Relaxed structures from a DFT study of Be on B's site at the coherent twin boundary on (111) in BP (F-43m); a rotation twin

They can include metastable forms, forms that only their symmetry keeps from distorting, and reference structures, such as a clean host or a free molecule. Many lattices were held, and may come from another functional. Learned potentials proposed many of the starting structures, and made any amorphous part.

A periodic cell with the fault and a point defect at one site (167 B, 1 Be and 168 P atoms, charge -1), relaxed in r2SCAN:
336
Lattice="9.6139 -5.5506 0 0 11.1011 0 0 0 36.678" pbc="T T T"
P 4.808 -2.776 1.937
P 8.012 -2.776 1.937
P 0.001 -0.001 1.938
P 3.205 0 1.938
P 6.41 -0.001 1.938
P 1.603 2.774 1.939
P 4.807 2.774 1.938
P 8.012 2.774 1.937
P 0.001 5.549 1.937
P 3.205 5.549 1.938
P 6.41 5.55 1.937
P 1.603 8.325 1.937
B 6.41 -3.701 2.589
B 1.603 -0.926 2.591
B 4.808 -0.926 2.591
B 8.013 -0.926 2.59
B 0.001 1.849 2.592
B 3.205 1.849 2.592
B 6.41 1.85 2.591
B 1.603 4.624 2.591
B 4.808 4.625 2.591
B 8.012 4.624 2.59
B 0.001 7.4 2.589
B 3.205 7.4 2.591
P 6.41 -3.701 4.549
P 0.001 7.4 4.549
P 1.603 -0.926 4.554
P 4.808 -0.926 4.554
P 8.013 -0.926 4.552
P 0.001 1.849 4.554
P 3.206 1.849 4.555
P 6.41 1.85 4.554
P 1.603 4.624 4.554
P 4.808 4.625 4.554
P 8.012 4.625 4.552
P 3.205 7.4 4.553
B 8.011 -4.626 5.203
B 3.206 -1.851 5.206
B 6.411 -1.853 5.203
B 1.603 0.924 5.208
B 4.808 0.924 5.208
B 8.014 0.925 5.203
B 0.001 3.7 5.207
B 3.206 3.7 5.208
B 6.41 3.7 5.206
B 1.602 6.476 5.204
B 4.809 6.476 5.204
B 0.001 9.249 5.203
P 6.412 -1.853 7.163
P 3.205 -1.849 7.168
P 1.602 0.923 7.17
P 4.81 0.924 7.17
P 8.015 0.923 7.163
P 0.002 3.699 7.168
P 3.206 3.702 7.17
P 6.409 3.699 7.168
P 9.612 3.698 7.163
P 1.602 6.478 7.164
P 4.808 6.478 7.164
P 8.01 6.474 7.163
B 4.809 -2.774 7.82
B 8.013 -2.778 7.82
B 3.206 -0.001 7.825
B 6.419 -0.006 7.813
B 1.603 2.775 7.825
B 4.809 2.775 7.825
B 8.012 2.773 7.82
B 9.607 5.545 7.813
B 0.003 5.55 7.821
B 3.205 5.56 7.813
B 6.408 5.55 7.82
B 1.602 8.328 7.82
P 4.809 -2.773 9.807
P 8.013 -2.777 9.808
P 3.206 0.002 9.813
P 6.418 -0.005 9.792
P 1.605 2.774 9.813
P 4.805 2.774 9.813
P 8.011 2.773 9.807
P 9.607 5.546 9.792
P 0.003 5.551 9.808
P 3.205 5.56 9.792
P 6.408 5.551 9.808
P 1.602 8.328 9.808
B 6.413 -1.851 10.464
B 3.205 -1.849 10.466
B 1.582 0.913 10.453
B 4.829 0.913 10.453
B 8.015 0.923 10.464
B 0.002 3.7 10.466
B 3.205 3.725 10.453
B 6.409 3.7 10.465
B 9.611 3.699 10.464
B 1.604 6.479 10.464
B 4.807 6.479 10.464
B 8.01 6.473 10.464
P 6.419 -1.863 12.429
P 3.206 -1.844 12.429
P 1.543 0.89 12.403
P 4.869 0.891 12.403
P 8.028 0.923 12.429
P 0.006 3.698 12.428
P 6.405 3.698 12.428
P 9.605 3.687 12.429
P 3.205 3.769 12.404
P 1.598 6.49 12.429
P 4.814 6.49 12.429
P 7.998 6.474 12.429
B 6.41 -3.701 13.075
B 9.591 -3.711 13.072
B 4.829 -0.94 13.072
B 8.017 -0.928 13.076
Be 3.206 1.85 13.081
B 6.434 1.839 13.072
B 8.007 4.623 13.076
B 1.6 4.652 13.072
B 4.809 4.651 13.071
B 0.001 7.4 13.076
B 3.206 7.407 13.076
B 1.581 10.161 13.071
P 6.41 -3.7 15.042
P 1.605 -0.922 15.04
P 4.806 -0.922 15.041
P 8.014 -0.926 15.042
P 0.004 1.851 15.041
P 6.407 1.851 15.041
P 1.604 4.623 15.041
P 4.806 4.623 15.04
P 8.011 4.625 15.042
P 0.001 7.401 15.043
P 3.206 7.403 15.042
P 3.205 1.851 15.121
B 4.808 -2.772 15.697
B 8.014 -2.777 15.697
B 0 0 15.696
B 3.205 -0.004 15.725
B 6.41 0 15.696
B 1.598 2.778 15.725
B 4.812 2.778 15.725
B 8.01 2.774 15.697
B 6.407 5.55 15.697
B 0.003 5.55 15.697
B 3.205 5.551 15.696
B 1.603 8.329 15.697
P 4.806 -2.775 17.662
P 8.012 -2.774 17.662
P 0.001 0 17.659
P 3.205 -0.013 17.674
P 6.41 0 17.66
P 1.591 2.783 17.674
P 4.819 2.782 17.674
P 8.012 2.777 17.662
P 0 5.55 17.662
P 3.205 5.551 17.66
P 6.41 5.55 17.662
P 1.604 8.326 17.662
B 8.012 -4.625 18.316
B 6.409 -1.85 18.316
B 9.609 -1.847 18.33
B 1.602 0.926 18.319
B 4.808 0.925 18.319
B 8.012 0.926 18.316
B 3.205 3.701 18.319
B 6.415 3.704 18.33
B 1.602 6.476 18.316
B 4.807 6.476 18.316
B 3.205 9.246 18.33
B 0.001 9.251 18.316
P 8.013 -4.625 20.279
P 6.409 -1.85 20.279
P 9.609 -1.847 20.285
P 1.602 0.925 20.279
P 4.808 0.925 20.279
P 8.012 0.926 20.279
P 3.205 3.702 20.28
P 6.414 3.703 20.286
P 1.603 6.475 20.279
P 4.807 6.475 20.279
P 3.205 9.246 20.286
P 0.001 9.252 20.279
B 6.41 -3.7 20.934
B 1.603 -0.925 20.936
B 4.807 -0.926 20.936
B 8.009 -0.923 20.939
B 0 1.851 20.937
B 3.205 1.85 20.934
B 6.41 1.851 20.936
B 1.602 4.626 20.936
B 4.808 4.626 20.936
B 8.014 4.627 20.939
B 0 7.401 20.934
B 3.205 7.398 20.939
P 6.41 -3.7 22.896
P 1.602 -0.925 22.897
P 4.807 -0.925 22.897
P 8.01 -0.923 22.898
P 0 1.851 22.897
P 3.205 1.851 22.895
P 6.41 1.85 22.897
P 1.602 4.626 22.897
P 4.807 4.626 22.897
P 8.014 4.627 22.898
P 0 7.401 22.896
P 3.205 7.399 22.898
B 4.807 -2.776 23.552
B 8.011 -2.774 23.552
B 0.001 0.001 23.554
B 3.205 0 23.551
B 6.408 0.001 23.554
B 1.603 2.776 23.551
B 4.807 2.776 23.551
B 8.012 2.776 23.552
B 3.205 5.55 23.554
B -0.001 5.551 23.552
B 6.41 5.551 23.552
B 1.602 8.326 23.552
P 4.807 -2.775 25.511
P 8.011 -2.775 25.511
P 0 0 25.512
P 3.205 0 25.511
P 6.409 0 25.513
P 1.602 2.775 25.511
P 4.807 2.775 25.511
P 8.012 2.775 25.511
P 0 5.551 25.511
P 3.204 5.55 25.513
P 6.409 5.551 25.511
P 1.602 8.326 25.511
B 8.012 -4.625 26.168
B 3.205 -1.85 26.168
B 6.409 -1.85 26.168
B 1.603 0.925 26.168
B 4.807 0.925 26.168
B 8.011 0.925 26.168
B 0 3.7 26.168
B 3.205 3.7 26.168
B 6.409 3.701 26.168
B 1.602 6.476 26.168
B 4.807 6.476 26.168
B 0 9.251 26.168
P 8.012 -4.626 28.152
P 3.205 -1.851 28.152
P 6.41 -1.851 28.153
P 1.603 0.924 28.153
P 4.807 0.924 28.153
P 8.012 0.924 28.153
P 0 3.7 28.152
P 3.205 3.699 28.153
P 6.41 3.7 28.152
P 1.603 6.475 28.153
P 4.808 6.475 28.152
P 0.001 9.25 28.153
B 4.808 -2.776 28.812
B 8.012 -2.776 28.812
B 0.001 -0.001 28.812
B 3.205 -0.001 28.813
B 6.41 -0.001 28.812
B 1.603 2.774 28.812
B 4.808 2.775 28.812
B 8.012 2.775 28.812
B 0.001 5.55 28.812
B 3.205 5.55 28.812
B 6.41 5.55 28.812
B 1.603 8.325 28.812
P 4.807 -2.776 30.77
P 8.012 -2.776 30.771
P 0 -0.001 30.77
P 3.205 -0.001 30.771
P 6.409 -0.001 30.77
P 1.602 2.775 30.77
P 4.807 2.775 30.77
P 8.012 2.775 30.77
P 0 5.55 30.771
P 3.205 5.55 30.77
P 6.409 5.55 30.77
P 1.603 8.325 30.77
B 6.41 -3.701 31.424
B 1.602 -0.926 31.425
B 4.807 -0.926 31.425
B 8.012 -0.926 31.424
B 0 1.849 31.424
B 3.205 1.85 31.424
B 6.41 1.85 31.424
B 1.603 4.625 31.424
B 4.807 4.625 31.424
B 8.012 4.625 31.424
B 0 7.4 31.424
B 3.205 7.4 31.424
P 6.41 -3.701 33.385
P 1.603 -0.926 33.386
P 4.807 -0.926 33.386
P 8.012 -0.926 33.385
P 0 1.849 33.385
P 3.205 1.849 33.385
P 6.41 1.85 33.385
P 1.602 4.625 33.385
P 4.807 4.625 33.386
P 8.012 4.625 33.385
P 0 7.4 33.386
P 3.205 7.4 33.385
B 8.012 -4.626 34.039
B 3.205 -1.851 34.039
B 6.41 -1.851 34.039
B 1.603 0.924 34.039
B 4.807 0.925 34.039
B 8.012 0.924 34.039
B 0 3.7 34.039
B 3.205 3.7 34.039
B 6.41 3.7 34.039
B 1.603 6.475 34.039
B 4.807 6.475 34.039
B 0 9.25 34.039
P 8.012 -4.626 36.001
P 3.205 -1.851 36.001
P 6.41 -1.851 36.001
P 1.603 0.924 36.001
P 4.807 0.925 36.001
P 8.012 0.924 36.001
P 0 3.7 36.001
P 3.205 3.7 36.001
P 6.41 3.699 36.001
P 1.603 6.475 36.001
P 4.807 6.475 36.001
P 0.001 9.25 36.001
B 4.807 -2.776 36.654
B 8.012 -2.776 36.654
B 0 -0.001 36.654
B 3.205 0 36.654
B 6.41 -0.001 36.654
B 1.603 2.775 36.655
B 4.807 2.775 36.654
B 8.012 2.775 36.654
B 0.001 5.55 36.654
B 3.205 5.55 36.654
B 6.41 5.55 36.654
B 1.603 8.325 36.654

A periodic cell with the fault and a point defect at one site (167 B, 1 Be and 168 P atoms, charge -1), relaxed in r2SCAN:
336
Lattice="9.6139 -5.5506 0 0 11.1011 0 0 0 36.678" pbc="T T T"
P 4.808 -2.775 1.938
P 8.013 -2.775 1.938
P 0.001 0 1.938
P 3.206 0 1.938
P 6.411 0 1.938
P 1.604 2.775 1.938
P 4.808 2.775 1.938
P 8.013 2.775 1.938
P 0.001 5.551 1.938
P 3.206 5.551 1.938
P 6.411 5.55 1.938
P 1.604 8.326 1.938
B 6.411 -3.701 2.592
B 1.604 -0.925 2.592
B 4.808 -0.925 2.591
B 8.013 -0.925 2.591
B 0.001 1.85 2.592
B 3.206 1.85 2.592
B 6.411 1.85 2.591
B 1.604 4.625 2.591
B 4.808 4.625 2.591
B 8.013 4.625 2.592
B 0.001 7.401 2.592
B 3.206 7.401 2.591
P 6.411 -3.701 4.554
P 1.604 -0.926 4.554
P 4.808 -0.926 4.553
P 8.013 -0.926 4.553
P 0.001 1.849 4.554
P 3.206 1.849 4.553
P 6.41 1.85 4.553
P 1.603 4.625 4.553
P 4.808 4.625 4.553
P 8.013 4.625 4.554
P 0.001 7.4 4.554
P 3.206 7.4 4.553
B 8.013 -4.627 5.207
B 3.206 -1.851 5.207
B 6.411 -1.851 5.206
B 1.603 0.924 5.207
B 4.808 0.924 5.206
B 8.012 0.924 5.206
B 0.001 3.699 5.206
B 3.205 3.7 5.206
B 6.41 3.699 5.207
B 1.604 6.475 5.206
B 4.808 6.474 5.206
B 0.001 9.25 5.207
P 8.013 -4.627 7.168
P 3.206 -1.852 7.168
P 6.412 -1.852 7.166
P 1.603 0.923 7.168
P 4.808 0.923 7.166
P 8.012 0.924 7.166
P 0.001 3.7 7.167
P 3.205 3.699 7.166
P 6.41 3.699 7.167
P 1.604 6.475 7.166
P 4.809 6.474 7.166
P 0.001 9.249 7.168
B 4.811 -2.778 7.818
B 8.013 -2.777 7.822
B 3.206 -0.002 7.822
B 6.41 -0.001 7.821
B 1.603 2.774 7.821
B 4.805 2.772 7.818
B 8.012 2.773 7.821
B 3.206 5.549 7.821
B 6.41 5.549 7.821
B 0.001 5.552 7.818
B 1.604 8.324 7.822
B 0.001 11.099 7.824
P 8.014 -2.776 9.807
P 3.206 -0.004 9.807
P 6.41 -0.002 9.808
P 1.602 2.774 9.807
P 4.803 2.771 9.802
P 8.011 2.774 9.807
P 3.205 5.549 9.808
P 6.41 5.547 9.807
P 0.001 5.553 9.802
P 1.605 8.324 9.807
P 4.812 8.321 9.802
P 0.001 11.099 9.812
B 6.412 -1.853 10.465
B 1.604 0.923 10.469
B 4.806 0.922 10.465
B 8.012 0.924 10.465
B 0.001 3.708 10.456
B 3.204 3.698 10.465
B 6.401 3.693 10.456
B 1.603 6.475 10.465
B 4.809 6.472 10.465
B 8.011 6.474 10.469
B 0.001 9.248 10.469
B 3.214 9.244 10.456
P 6.412 -1.853 12.427
P 1.6 0.922 12.431
P 4.806 0.922 12.427
P 8.011 0.925 12.427
P 0 3.706 12.411
P 3.203 3.698 12.427
P 6.402 3.694 12.411
P 1.603 6.476 12.427
P 4.808 6.472 12.427
P 8.014 6.473 12.431
P 3.212 9.245 12.411
P 0 9.252 12.431
B 4.809 -0.929 13.078
B 8.012 -0.924 13.078
B 3.203 1.848 13.08
B 6.406 1.847 13.078
B 0 1.872 13.066
B 1.601 4.627 13.078
B 4.805 4.621 13.078
B 7.991 4.611 13.066
B 0 7.4 13.08
B 3.208 7.398 13.078
B 6.411 7.398 13.08
B 1.623 10.162 13.066
P 4.822 -0.928 15.046
P 8.005 -0.913 15.046
P 3.199 1.846 15.045
P 6.4 1.836 15.046
P 0 1.918 15.019
P 1.608 4.638 15.046
P 4.791 4.622 15.046
P 7.951 4.589 15.018
P 0 7.405 15.045
P 3.213 7.387 15.046
P 6.414 7.396 15.045
P 1.662 10.14 15.018
B 8.009 -2.751 15.689
B 3.228 -0.013 15.688
B 6.409 -0.001 15.692
B 1.604 2.8 15.689
B 4.802 2.771 15.693
B 7.99 2.759 15.689
B 3.204 5.549 15.692
B 6.385 5.538 15.689
B -0.001 5.554 15.693
B 1.623 8.309 15.689
B 4.811 8.321 15.693
Be 0 11.099 15.697
P 8.013 -2.779 17.658
P 0 -0.001 17.738
P 3.201 -0.001 17.658
P 6.409 -0.001 17.659
P 1.601 2.771 17.658
P 4.805 2.773 17.659
P 8.013 2.777 17.658
P 3.204 5.55 17.659
P 6.412 5.55 17.658
P -0.001 5.551 17.659
P 1.6 8.328 17.658
P 4.808 8.324 17.659
B 6.411 -1.852 18.314
B 1.606 0.926 18.342
B 4.804 0.922 18.314
B 8.01 0.927 18.314
B 0 3.7 18.313
B 3.201 3.699 18.314
B 6.408 3.699 18.313
B 1.602 6.478 18.314
B 4.808 6.473 18.314
B 8.007 6.477 18.342
B -0.001 9.245 18.342
B 3.205 9.249 18.313
P 8 -4.619 20.291
P 3.204 -1.851 20.277
P 6.408 -1.851 20.279
P 1.613 0.931 20.291
P 4.807 0.925 20.279
P 8.012 0.924 20.279
P 0 3.7 20.277
P 3.205 3.699 20.279
P 6.409 3.7 20.277
P 1.601 6.475 20.279
P 4.806 6.476 20.279
P 0 9.238 20.291
B 6.403 -3.698 20.947
B 1.603 -0.926 20.936
B 4.807 -0.925 20.934
B 8.011 -0.926 20.934
B 6.409 1.85 20.933
B 0 1.851 20.936
B 3.21 1.853 20.946
B 1.602 4.625 20.933
B 4.806 4.625 20.934
B 8.01 4.625 20.936
B -0.001 7.395 20.946
B 3.204 7.4 20.934
P 6.404 -3.697 22.902
P 1.603 -0.925 22.896
P 4.806 -0.924 22.896
P 8.011 -0.925 22.896
P 0 1.852 22.897
P 3.209 1.853 22.902
P 6.41 1.851 22.896
P 1.602 4.625 22.896
P 4.807 4.626 22.896
P 8.01 4.626 22.897
P 0 7.396 22.902
P 3.204 7.401 22.896
B 4.804 -2.773 23.556
B 8.01 -2.774 23.553
B 0 0.001 23.551
B 3.205 0.001 23.553
B 6.409 0.001 23.551
B 1.603 2.776 23.553
B 4.809 2.777 23.556
B 8.011 2.775 23.553
B 0 5.548 23.555
B 3.204 5.551 23.551
B 6.408 5.552 23.553
B 1.602 8.326 23.553
P 4.805 -2.773 25.514
P 8.011 -2.774 25.512
P 0 0.001 25.511
P 3.205 0.001 25.512
P 6.409 0.001 25.511
P 1.602 2.777 25.512
P 4.809 2.778 25.514
P 8.011 2.776 25.512
P 0 5.55 25.513
P 3.204 5.552 25.511
P 6.409 5.552 25.512
P 1.602 8.327 25.512
B 8.011 -4.624 26.168
B 3.203 -1.848 26.17
B 6.408 -1.849 26.169
B 1.602 0.927 26.168
B 4.807 0.927 26.169
B 8.012 0.926 26.169
B 0 3.701 26.17
B 3.205 3.702 26.169
B 6.41 3.702 26.17
B 1.602 6.476 26.169
B 4.806 6.477 26.169
B 0 9.252 26.168
P 8.012 -4.624 28.153
P 3.204 -1.848 28.154
P 6.409 -1.848 28.153
P 1.603 0.927 28.153
P 4.807 0.927 28.153
P 8.012 0.927 28.153
P 0 3.702 28.154
P 3.205 3.702 28.153
P 6.41 3.702 28.154
P 1.603 6.477 28.153
P 4.807 6.477 28.153
P 0 9.253 28.153
B 4.807 -2.773 28.813
B 8.012 -2.773 28.813
B 0 0.002 28.813
B 3.205 0.002 28.813
B 6.41 0.002 28.813
B 1.603 2.777 28.813
B 4.808 2.777 28.813
B 8.012 2.777 28.813
B 0.001 5.552 28.813
B 3.205 5.552 28.813
B 6.41 5.553 28.813
B 1.603 8.328 28.813
P 4.808 -2.774 30.771
P 8.012 -2.774 30.771
P 0.001 0.002 30.77
P 3.206 0.002 30.771
P 6.41 0.002 30.771
P 1.603 2.777 30.771
P 4.808 2.777 30.771
P 8.013 2.777 30.771
P 0.001 5.552 30.771
P 3.205 5.552 30.771
P 6.41 5.552 30.771
P 1.603 8.328 30.771
B 6.41 -3.699 31.425
B 1.603 -0.923 31.425
B 4.808 -0.924 31.425
B 8.013 -0.923 31.425
B 0.001 1.852 31.425
B 3.206 1.852 31.425
B 6.41 1.852 31.425
B 1.603 4.627 31.425
B 4.808 4.627 31.425
B 8.013 4.627 31.425
B 0.001 7.403 31.425
B 3.206 7.402 31.425
P 6.411 -3.699 33.386
P 1.604 -0.924 33.386
P 4.809 -0.924 33.386
P 8.013 -0.924 33.386
P 0.002 1.851 33.386
P 3.206 1.851 33.386
P 6.411 1.851 33.386
P 1.604 4.627 33.386
P 4.808 4.626 33.386
P 8.013 4.627 33.386
P 0.001 7.402 33.386
P 3.206 7.402 33.385
B 8.013 -4.624 34.04
B 3.206 -1.849 34.04
B 6.411 -1.849 34.04
B 1.604 0.926 34.04
B 4.809 0.926 34.04
B 8.013 0.926 34.04
B 0.002 3.701 34.04
B 3.206 3.701 34.04
B 6.411 3.701 34.04
B 1.604 6.477 34.04
B 4.809 6.476 34.04
B 0.002 9.252 34.04
P 8.013 -4.625 36.001
P 3.206 -1.85 36.001
P 6.411 -1.85 36.001
P 1.604 0.925 36.001
P 4.809 0.925 36.001
P 8.013 0.926 36.001
P 0.002 3.701 36.001
P 3.206 3.701 36.001
P 6.411 3.701 36.001
P 1.604 6.476 36.001
P 4.809 6.476 36.001
P 0.002 9.252 36.001
B 4.809 -2.775 36.654
B 8.013 -2.775 36.655
B 0.002 0.001 36.655
B 3.206 0 36.655
B 6.411 0 36.655
B 1.604 2.776 36.655
B 4.809 2.775 36.655
B 8.013 2.776 36.655
B 0.002 5.551 36.655
B 3.206 5.551 36.655
B 6.411 5.551 36.655
B 1.604 8.326 36.655

A periodic cell with the fault and a point defect at one site (167 B, 1 Be and 168 P atoms, charge -1), relaxed in r2SCAN:
336
Lattice="9.6139 -5.5506 0 0 11.1011 0 0 0 36.678" pbc="T T T"
P 4.804 -2.774 1.936
P 8.012 -2.778 1.935
P 3.2 0 1.935
P 6.409 0 1.936
P 1.6 2.772 1.935
P 4.808 2.776 1.936
P 8.012 2.778 1.935
P -0.001 5.548 1.936
P 3.204 5.55 1.936
P 6.412 5.55 1.935
P 1.6 8.329 1.935
P -0.001 0 2.014
B 6.408 -3.7 2.59
B 1.606 -0.928 2.619
B 4.804 -0.923 2.591
B 8.01 -0.928 2.591
B -0.001 1.855 2.619
B 3.205 1.85 2.59
B 6.411 1.851 2.591
B 1.602 4.622 2.591
B 4.809 4.627 2.591
B 8.007 4.623 2.619
B -0.001 7.4 2.59
B 3.201 7.402 2.591
P 6.409 -3.701 4.553
P 1.613 -0.932 4.568
P 4.806 -0.926 4.556
P 8.011 -0.925 4.556
P 3.204 1.85 4.554
P -0.001 1.863 4.568
P 6.408 1.85 4.556
P 1.601 4.626 4.556
P 4.806 4.625 4.556
P 8 4.619 4.568
P -0.001 7.401 4.554
P 3.205 7.401 4.556
B 8.01 -4.625 5.213
B 3.209 -1.853 5.223
B 6.409 -1.85 5.21
B 1.603 0.925 5.213
B 4.806 0.925 5.21
B 8.011 0.925 5.21
B -0.001 3.706 5.223
B 3.204 3.7 5.21
B 6.404 3.697 5.223
B 1.602 6.476 5.21
B 4.807 6.475 5.21
B 0 9.25 5.213
P 8.01 -4.625 7.172
P 3.209 -1.853 7.177
P 6.409 -1.851 7.172
P 1.603 0.926 7.172
P 4.806 0.925 7.172
P 8.011 0.926 7.171
P 0 3.705 7.177
P 3.204 3.7 7.171
P 6.405 3.698 7.177
P 1.602 6.476 7.172
P 4.807 6.475 7.172
P 0 9.25 7.172
B 4.809 -2.777 7.832
B 8.012 -2.774 7.83
B 0 0 7.828
B 3.205 -0.001 7.83
B 6.409 0 7.828
B 1.602 2.776 7.83
B 4.804 2.774 7.833
B 8.01 2.775 7.83
B 6.409 5.55 7.83
B 0 5.553 7.832
B 3.205 5.55 7.828
B 1.603 8.326 7.83
P 4.809 -2.776 9.815
P 8.012 -2.775 9.814
P 0.001 0 9.813
P 3.205 0 9.814
P 6.41 0 9.813
P 1.603 2.776 9.814
P 4.806 2.775 9.815
P 8.012 2.775 9.814
P 0 5.552 9.815
P 3.205 5.551 9.813
P 6.409 5.551 9.814
P 1.603 8.326 9.814
B 8.012 -4.625 10.474
B 3.205 -1.85 10.474
B 6.41 -1.85 10.475
B 1.603 0.925 10.474
B 4.807 0.925 10.475
B 8.012 0.926 10.475
B 0.001 3.701 10.474
B 3.205 3.701 10.475
B 6.409 3.7 10.474
B 1.603 6.476 10.475
B 4.807 6.475 10.475
B 0 9.251 10.474
P 8.012 -4.625 12.431
P 3.205 -1.85 12.432
P 6.41 -1.85 12.432
P 1.603 0.925 12.431
P 4.808 0.925 12.432
P 8.012 0.926 12.432
P 0.001 3.701 12.432
P 3.205 3.701 12.432
P 6.41 3.701 12.432
P 1.603 6.476 12.432
P 4.808 6.476 12.432
P 0.001 9.251 12.432
B 6.41 -3.7 13.086
B 1.603 -0.925 13.086
B 4.807 -0.925 13.087
B 8.012 -0.925 13.087
B 0.001 1.851 13.086
B 3.205 1.851 13.086
B 6.41 1.851 13.087
B 1.603 4.626 13.087
B 4.808 4.626 13.087
B 8.012 4.626 13.086
B 0.001 7.401 13.086
B 3.205 7.401 13.087
P 6.41 -3.7 15.047
P 1.603 -0.924 15.047
P 4.808 -0.924 15.047
P 8.012 -0.924 15.047
P 0.001 1.851 15.047
P 3.206 1.851 15.047
P 6.41 1.851 15.047
P 1.603 4.626 15.047
P 4.808 4.626 15.047
P 8.013 4.626 15.047
P 0.001 7.401 15.047
P 3.205 7.401 15.047
B 4.808 -2.775 15.701
B 8.012 -2.775 15.702
B 0.001 0.001 15.702
B 3.205 0.001 15.701
B 6.41 0.001 15.702
B 1.603 2.776 15.702
B 4.808 2.776 15.702
B 8.012 2.776 15.702
B 0.001 5.551 15.702
B 3.205 5.551 15.702
B 6.41 5.551 15.701
B 1.603 8.326 15.701
P 4.808 -2.774 17.662
P 8.012 -2.774 17.662
P 0.001 0.001 17.662
P 3.206 0.001 17.662
P 6.41 0.001 17.662
P 1.603 2.776 17.662
P 4.808 2.776 17.662
P 8.012 2.776 17.662
P 0.001 5.551 17.662
P 3.205 5.551 17.662
P 6.41 5.552 17.662
P 1.603 8.327 17.662
B 8.012 -4.625 18.317
B 3.205 -1.849 18.317
B 6.41 -1.849 18.317
B 1.603 0.926 18.317
B 4.808 0.926 18.316
B 8.012 0.926 18.316
B 0.001 3.701 18.317
B 3.205 3.701 18.317
B 6.41 3.701 18.317
B 1.603 6.476 18.317
B 4.808 6.476 18.316
B 0.001 9.252 18.317
P 8.012 -4.624 20.278
P 3.205 -1.849 20.278
P 6.41 -1.849 20.278
P 1.603 0.926 20.278
P 4.808 0.926 20.278
P 8.012 0.926 20.278
P 0.001 3.701 20.278
P 3.205 3.701 20.278
P 6.41 3.701 20.278
P 1.603 6.477 20.278
P 4.807 6.477 20.277
P 0.001 9.252 20.278
B 6.41 -3.699 20.931
B 1.603 -0.924 20.932
B 4.807 -0.924 20.932
B 8.012 -0.924 20.932
B 0.001 1.851 20.932
B 3.205 1.851 20.931
B 6.41 1.851 20.931
B 1.603 4.626 20.932
B 4.807 4.627 20.931
B 8.012 4.626 20.932
B 0 7.402 20.931
B 3.205 7.402 20.932
P 6.409 -3.699 22.893
P 1.603 -0.924 22.893
P 4.807 -0.924 22.893
P 8.012 -0.924 22.893
P 0 1.851 22.893
P 3.205 1.851 22.893
P 6.409 1.851 22.893
P 1.602 4.626 22.893
P 4.807 4.627 22.893
P 8.012 4.627 22.893
P 0 7.402 22.893
P 3.205 7.402 22.893
B 4.807 -2.774 23.547
B 8.011 -2.775 23.546
B 0 0.001 23.547
B 3.205 0.001 23.546
B 6.409 0.001 23.546
B 1.603 2.776 23.546
B 4.807 2.776 23.546
B 8.012 2.776 23.546
B 0 5.551 23.546
B 3.205 5.551 23.546
B 6.409 5.552 23.546
B 1.602 8.327 23.546
P 4.807 -2.775 25.507
P 8.011 -2.775 25.507
P 0 0.001 25.507
P 3.204 0.001 25.507
P 6.409 0.001 25.507
P 1.602 2.776 25.507
P 4.807 2.776 25.507
P 8.012 2.776 25.506
P 0 5.551 25.507
P 3.204 5.551 25.507
P 6.409 5.552 25.507
P 1.602 8.327 25.507
B 8.011 -4.625 26.162
B 3.204 -1.849 26.16
B 6.409 -1.849 26.162
B 1.602 0.926 26.162
B 4.807 0.926 26.161
B 8.011 0.926 26.161
B 0 3.7 26.16
B 3.204 3.701 26.161
B 6.409 3.701 26.16
B 1.602 6.476 26.161
B 4.806 6.476 26.162
B -0.001 9.252 26.162
P 8.011 -4.625 28.148
P 3.203 -1.849 28.144
P 6.408 -1.849 28.147
P 1.601 0.926 28.148
P 4.807 0.926 28.147
P 8.011 0.925 28.147
P -0.001 3.7 28.144
P 3.204 3.701 28.147
P 6.41 3.702 28.144
P 1.602 6.476 28.147
P 4.806 6.477 28.147
P -0.001 9.252 28.148
B 4.803 -2.773 28.801
B 8.011 -2.775 28.805
B -0.001 0.001 28.807
B 3.204 0.001 28.805
B 6.409 0.001 28.805
B 1.602 2.776 28.805
B 4.809 2.778 28.801
B 8.011 2.776 28.805
B -0.001 5.548 28.801
B 3.204 5.551 28.805
B 6.408 5.551 28.805
B 1.602 8.326 28.805
P 9.613 -5.55 30.769
P 4.801 -2.772 30.759
P 8.009 -2.776 30.765
P 3.204 0.002 30.765
P 6.408 0 30.766
P 1.602 2.775 30.765
P 4.81 2.778 30.759
P 8.012 2.775 30.765
P -0.001 5.546 30.759
P 3.204 5.551 30.766
P 6.408 5.552 30.765
P 1.6 8.325 30.765
B 6.399 -3.695 31.408
B 1.602 -0.925 31.422
B 4.805 -0.923 31.417
B 8.011 -0.926 31.417
B 9.613 1.84 31.408
B -0.001 1.851 31.421
B 3.212 1.856 31.408
B 6.41 1.851 31.417
B 1.602 4.624 31.417
B 4.807 4.627 31.417
B 8.01 4.625 31.421
B 3.202 7.402 31.417
P 6.401 -3.696 33.366
P 9.612 -3.703 33.386
P 1.599 -0.924 33.386
P 4.804 -0.923 33.382
P 8.01 -0.927 33.382
P 3.211 1.854 33.365
P 6.41 1.851 33.382
P 1.602 4.623 33.382
P 4.807 4.627 33.382
P 8.013 4.627 33.386
P -0.001 7.393 33.365
P 3.202 7.401 33.382
B 7.989 -4.613 34.021
B 9.613 -1.852 34.036
B 3.202 -1.849 34.035
B 6.405 -1.849 34.033
B 1.622 0.938 34.021
B 4.808 0.928 34.033
B 8.012 0.922 34.033
B 3.207 3.701 34.033
B 6.41 3.701 34.035
B 9.613 3.676 34.021
B 1.601 6.472 34.033
B 4.804 6.478 34.033
P 7.949 -4.59 35.973
P 3.199 -1.847 36
P 6.399 -1.838 36.001
P 4.82 0.927 36.001
P 8.004 0.911 36.001
P 1.661 0.96 35.973
P 9.613 3.63 35.974
P -0.001 3.694 36.001
P 3.213 3.713 36.001
P 6.413 3.703 36
P 1.607 6.462 36.001
P 4.791 6.477 36.001
B 4.801 -2.773 36.648
B 7.989 -2.76 36.644
B 3.227 0.011 36.644
B 6.408 0 36.647
B 9.613 -0.006 36.648
B 8.008 2.749 36.644
B 1.623 2.79 36.644
B 4.811 2.778 36.648
B 3.203 5.551 36.647
B 6.384 5.561 36.644
B 1.604 8.3 36.644
Be 9.612 -5.551 36.652
